| Compound | Symmetry | Case | Theory | DOS within ~0.2 eV of E_F [states/eV per atom] |
|---|---|---|---|---|
| (100) TaZrSi surface | P4/nmm, tetragonal | 7.6 Å thick film | vdW-DF3-opt2 | 1.005 |
| MgHf2In3 | Cmmm | (100) surface, 6.2 Å film | GGA-PBEsol | 0.784 |